amorphous phase of In-Ga-Zn-O with 1:3:6 cation stoichiometry, 11 O atoms (those within 4 Å of the defect) at interstitial H (charge -1; as H on metal; nearest metals Zn at 1.7 Å, Ga at 1.9 Å, Zn at 2.1 Å, Ga at 2.4 Å and Zn at 2.9 Å)
functional: r²SCAN
remark: not checked against measurements; a learned potential made the glass; usually not the lowest form at this charge; without the cell's charged background, about 0.2 eV higher per unit of positive charge
mean initial-state ΔEB(O 1s) relative to the same atoms with no defect: -0.12 eV

bare Al(111) surface, surface Al atom (bonded to 8 Al, and to C of the adsorbate; 0.3 Å above the adsorbate-free surface's top heavy atom) beside intact adsorbed hexafluorobutadiene, coverage = 0.91/nm2
functional: r²SCAN on r²SCAN+rVV10 geometries
remark: at best metastable, as a reacted form is lower
Al Bader charge (ground state): 0.76 e
Bader charge of Al with the core hole (hole charge included): -0.60 e

otherwise H-covered GaN(0001)-2×2 with N adatoms, reaction OH* + H* → H2O(g) (recombinative desorption) at an adatom and the nearest rest atom (N-H and Ga-OH), 1.05 nm² cell
functional: r²SCAN+rVV10
remark: the saddle may be that of another motion
Bader atomic charge Q(Ga) of the reacting atom in the transition-state structure: 1.70 e
Bader atomic charge Q(N) of the reacting atom in the transition-state structure: -1.49 e
Bader atomic charge Q(H) of the reacting atom in the transition-state structure: 0.61 e
Bader atomic charge Q(O) of the reacting atom in the transition-state structure: -1.19 e

aqueous-phase reaction Si(OH)3-Si(SiH3)(GeH3)2 + HF2⁻ (Si–Si cleavage, SiGe cluster model), associative pathway, 3 additional explicit waters, etchant concentration 1 mol/L
functional: ωB97M-V/C-PCM//B3LYP-D4
remark: this method missed its lab check
Gibbs free energy of the reactant complex relative to the separated reactants at 25 °C: 11.0 kJ/mol
ΔG_TS1 relative to the sum of the isolated reactants (Si–F bond making, T = 25 °C): 53.2 kJ/mol
G(first intermediate, adduct) − G(separated reactants) at 25 °C: 27.6 kJ/mol
free energy of the second transition state (Si–Si bond breaking) with respect to the isolated reactants at 25 °C: 35.5 kJ/mol
relative free energy of the bond-cleaved second intermediate bearing a new group on its center (25 °C, sum of isolated reactants set to zero): -0.3 kJ/mol
free energy of the third activated complex (H transfer) relative to the sum of the individual reactant free energies at 25 °C: 17.2 kJ/mol

surface reaction Al(C2H5)Cl* → Al(C2H5)* + Cl* over η2-CuAl(001) (Al/Cu termination, b < c < a setting)
functional: RPBE//rev-vdW-DF2
activation barrier relative to the adsorbed reactant: 0.50 eV

SiH2CH3 on Si-terminated tetragonal MoSi2(112) with 6.5 CH3 nm⁻² preadsorbed, 1.24 nm² surface supercell
functional: r²SCAN+rVV10//rev-vdW-DF2
remark: the same calculation in rev-vdW-DF2 missed its lab check on clean surfaces; the surface itself rearranges; the layer has a lower arrangement that the search missed; may include a further rebuilding of the surface
ΔEf (vs. CH4(g), SiH4(g), H2(g)): -0.06 eV
adsorption energy penalty vs. the clean surface (positive = weaker binding): 0.61 eV

monoclinic ZrO2 in P21/c, Ga on Zr's site next to Nb on Zr's site, charge +1, spin 1/2, about C1 symmetry
functional: HSE
remark: a lower, rearranged state exists
sum of Ga atomic spin populations: -0.01 electrons
sum of Nb atomic spin populations: 0.00 electrons
sum of O atomic spin populations: 1.03 electrons
sum of Zr atomic spin populations: -0.03 electrons

rutile O2Sn, As_O, q = +3, As displaced from the lattice site on relaxation, similar to a vacancy–interstitial complex
functional: GGA-PBEsol
on-site force constant of As along the softest direction: 16.1 eV/Å²
on-site IFC of As (intermediate axis): 18.9 eV/Å²
maximum principal value of the onsite force-constant tensor Φii of the arsenic atom: 19.5 eV/Å²

pristine Ag(111), band of the umbrella of CH3 bonded to Si (3 modes per cell) at the reacting site after the step SiMe3(NMe2) → SiMe3* + NMe2*, 1.2 nm² supercell
functional: r²SCAN+rVV10
remark: such values missed their lab check in r2SCAN+rVV10; the product may have lower forms
lowest harmonic frequency in the band: 1243 cm^-1
highest harmonic frequency in the band: 1258 cm^-1

HfO2 in #137, Li_Hf
functional: HSE
r_min(Li–O), charge state q = +2: 2.01 Å
Li displacement from the ideal lattice site, charge state +2: 0.45 Å
r_min(Li–O), charge state q = +1: 1.98 Å
Li displacement from the ideal lattice site, charge state +1: 0.48 Å
r_min(Li–O), charge state q = -1: 1.97 Å
Li displacement from the ideal lattice site, charge state -1: 0.35 Å

quartz (O2Si) in #154, Ge_Si-N_O, most stable geometry for each charge state
functional: HSE
remark: not checked against measurements
relaxation volume (charge state -1, electron reservoir at the VBM): 6.8 Å^3
relaxation volume of the defect with charge -1, electron chemical potential at the CBM: -10.0 Å^3
linear strain dependence of the formation energy under in-plane biaxial tension on (001), defect charge -1, Fermi level pinned at the valence band edge: -28 meV/%
dE_f/dε for uniaxial stress ∥ [100] (ε > 0 in tension, q = -1, EF = E_VBM, min. over orientations): -21 meV/%
max ∂E_form/∂ε for [100] uniaxial stress, tension positive, maximum taken over orientations, charge state q = -1, εF = VBM: -8 meV/%

amorphous phase of In-Ga-Zn-O with 4:2:3 cation stoichiometry, O atom (bonded to 3 In and 1 Zn; 2.97 Å from the defect) at an O vacancy with one H 3.7 Å away (charge -1; as H on metal; the missing O was bonded to 1 In, 1 Ga and 2 Zn; the metals nearest to the vacant site are Zn at 1.6 Å, In at 2.0 Å, In at 2.2 Å, Zn at 2.3 Å and Ga at 3.0 Å)
functional: LAK on r²SCAN geometries
remark: such values missed their lab check; a learned potential made the glass; it may ionize in a larger cell; metals trap two of the electrons, and in HSE06 such forms are almost never as stable as charge +1
¹⁷O quadrupole coupling constant (C_Q): 2.70 MHz

amorphous phase of In-Ga-Zn-O with 4:1:1 cation stoichiometry, Ga atom (with a share of the trapped electrons; neighbours O at 1.85, 1.86 and 1.94 Å; nearest metal In at 2.70 Å; 1.84 Å from the defect) at an O vacancy holding one H (charge -1; as H on metal; the missing O was bonded to 2 In, 1 Ga and 1 Zn; nearest metals In at 1.7 Å, Ga at 1.8 Å, Zn at 2.3 Å, In at 2.5 Å and Zn at 3.8 Å)
functional: r²SCAN
remark: a learned potential made the glass; metals trap two of the electrons, and in HSE06 such forms are almost never as stable as charge +1
defect-induced increase in the s-electron population of the atom's sphere: 0.08

second intermediate in the aqueous cleavage of the Si-O bond of Si(OSiH3)2(CH3)-OSiH3 (a cluster model of a low-k organosilicate) by HF with H3O⁺, 3 further explicit waters, etchant at 1 mol/L, its parts already together, associative path; at this point: adduct
functional: B3LYP-D4/C-PCM
Si(central)–O(leaving) bond length: 2.025 Å
silicon–fluorine distance in the new bond: 1.731 Å
angle θ between the newly formed bond and the bond to the leaving group (LG): 175 degrees

reaction Ir(acac)(CO)2* + O* → Ir(acac)(CO)* + CO2* on Ir(211) precovered with 7.7 O per nm², 1.82 nm² cell, acac: acetylacetonate
functional: RPBE//rev-vdW-DF2
remark: an adsorbed state may be short-lived; it may split as it lands; the path may rise further; only an estimate, as no saddle converged
Ea relative to separately adsorbed reactants: 0.96 eV

polar orthorhombic (Pca21) ZrO2 with La on 6.25% of the cation sites and compensating vacancies on 1.56% of the O sites, εxx = εyy = +1% referred to the polar phase's (001) plane, this phase's own lowest-energy orientation, one SQS realization, Zr30La2O63
functional: r²SCAN
remark: not checked against measurements
pseudocubic short-axis length: 5.079 Å
pseudocubic lattice parameter bpc, with apc ≤ bpc ≤ cpc: 5.150 Å
largest pseudocubic lattice parameter: 5.370 Å